DFT results

Q: What does r2SCAN give for indium (In) (P4₁32)?
A: The imaginary dielectric function ε2 (interband only) at 0.5 eV is 303, the imaginary dielectric function ε2 (interband only) at 0.75 eV is 153, the imaginary dielectric function ε2 (interband only) at 1 eV is 79, the imaginary dielectric function ε2 (interband only) at 1.25 eV is 49, the imaginary dielectric function ε2 (interband only) at 1.5 eV is 32 and the imaginary dielectric function ε2 (interband only) at 2 eV is 16.

Task: estimate the r2SCAN result for NbV₂Ga₂ (C2/m).
Answer: imaginary dielectric function ε2 (interband only) at 0.5 eV 52, imaginary dielectric function ε2 (interband only) at 0.75 eV 47, imaginary dielectric function ε2 (interband only) at 1 eV 40, imaginary dielectric function ε2 (interband only) at 1.25 eV 36, imaginary dielectric function ε2 (interband only) at 1.5 eV 32 and imaginary dielectric function ε2 (interband only) at 2 eV 22

Task: estimate the r2SCAN result for CoIrZnGe (F-43m).
Answer: imaginary dielectric function ε2 (interband only) at 0.5 eV 33, imaginary dielectric function ε2 (interband only) at 0.75 eV 20, imaginary dielectric function ε2 (interband only) at 1 eV 19, imaginary dielectric function ε2 (interband only) at 1.25 eV 23, imaginary dielectric function ε2 (interband only) at 1.5 eV 29 and imaginary dielectric function ε2 (interband only) at 2 eV 22

Task: estimate the r2SCAN result for La₂RuPt₃Si₄ (P-4m2).
Answer: imaginary dielectric function ε2 (interband only) at 3 eV 14 and imaginary dielectric function ε2 (interband only) at 5 eV 9.1

Task: estimate the r2SCAN+rVV10 result for In₂SnSe (I-42d).
Answer: imaginary dielectric function ε2 (interband only) at 3 eV 12 and imaginary dielectric function ε2 (interband only) at 5 eV 9.7

Task: estimate the r2SCAN result for Rh2PtCu (I-4m2).
Answer: imaginary dielectric function ε2 (interband only) at 0.5 eV 146, imaginary dielectric function ε2 (interband only) at 0.75 eV 90, imaginary dielectric function ε2 (interband only) at 1 eV 81, imaginary dielectric function ε2 (interband only) at 1.25 eV 68, imaginary dielectric function ε2 (interband only) at 1.5 eV 69 and imaginary dielectric function ε2 (interband only) at 2 eV 34

Task: estimate the r2SCAN result for Ir₃Cu (R-3m).
Answer: imaginary dielectric function ε2 (interband only) at 3 eV 16 and imaginary dielectric function ε2 (interband only) at 5 eV 7.0

Task: estimate the r2SCAN result for Li₄Pt₂CdZn (P-4m2).
Answer: imaginary dielectric function ε2 (interband only) at 3 eV 7.5 and imaginary dielectric function ε2 (interband only) at 5 eV 3.3

Q: What does r2SCAN give for palladium monotelluride (PdTe) (Imm2)?
A: The imaginary dielectric function ε2 (interband only) at 0.5 eV is 77, the imaginary dielectric function ε2 (interband only) at 0.75 eV is 64, the imaginary dielectric function ε2 (interband only) at 1 eV is 55, the imaginary dielectric function ε2 (interband only) at 1.25 eV is 35, the imaginary dielectric function ε2 (interband only) at 1.5 eV is 27 and the imaginary dielectric function ε2 (interband only) at 2 eV is 13.

Task: estimate the r2SCAN result for Sr₅MgGa₄ (P4/mmm).
Answer: imaginary dielectric function ε2 (interband only) at 0.5 eV 47, imaginary dielectric function ε2 (interband only) at 0.75 eV 41, imaginary dielectric function ε2 (interband only) at 1 eV 23, imaginary dielectric function ε2 (interband only) at 1.25 eV 18, imaginary dielectric function ε2 (interband only) at 1.5 eV 17 and imaginary dielectric function ε2 (interband only) at 2 eV 11

Q: What does r2SCAN give for Fe3InSnS2 (R-3m)?
A: The imaginary dielectric function ε2 (interband only) at 3 eV is 12 and the imaginary dielectric function ε2 (interband only) at 5 eV is 7.9.

Q: What does r2SCAN give for ZrNiZn₄ (Pmma)?
A: The imaginary dielectric function ε2 (interband only) at 0.5 eV is 67, the imaginary dielectric function ε2 (interband only) at 0.75 eV is 28, the imaginary dielectric function ε2 (interband only) at 1 eV is 33, the imaginary dielectric function ε2 (interband only) at 1.25 eV is 28, the imaginary dielectric function ε2 (interband only) at 1.5 eV is 29 and the imaginary dielectric function ε2 (interband only) at 2 eV is 18.